Calculated properties

C14 Laves phase Mg2Cu3Si (20-23) surface
functional: r2SCAN
γ_surf: 1.44 J m-2

KBaVS4 (1 0 1) surface (space group No. 62)
functional: r2SCAN+rVV10
γ_surf: 0.38 J m-2

ordered K0.5Li1.5Al2Se3 (1 3 1) surface (space group No. 12)
functional: r2SCAN+rVV10
γ_surf: 0.52 J m-2

Ti3Nb2B6 (0 1 0) surface (space group No. 65)
functional: r2SCAN
γ_surf: 2.88 J m-2

ZnSnF4 (1 -1 0) surface (space group No. 2)
functional: r2SCAN+rVV10
γ_surf: 0.46 J m-2

Ni3Sn4 (0 0 1) surface (space group No. 12), treated as non-magnetic
functional: r2SCAN
γ_surf: 0.98 J m-2

Sc3Te (0 1 0) surface (space group No. 63)
functional: r2SCAN+rVV10
γ_surf: 1.07 J m-2

Sr2Pd2Sb (0 1 0) surface (space group No. 15)
functional: r2SCAN
γ_surf: 0.74 J m-2